Simulation summary

1. UAgCu₄ intermetallic in F4̄3m, no. 216, Zr_U, sublattice concentration 1/4: MS-B86bl (remark: not the ground state) near-Fermi-level density of states (DOS, window half-width ≈ 0.4 eV) 1.015 states/eV per atom, spin polarization near EF 61.79 %, M_tot per cell 4.718 Bohr magnetons, largest atomic spin magnetic moment 1.667 Bohr magnetons